DFT results

CoBaGe$_{2}$ (Cmcm)
functional: r2SCAN
electrons per atom (filled shells, Ge 4p): 3.2
band centre from the Fermi level (filled shells, Ge 4p): -2.39 eV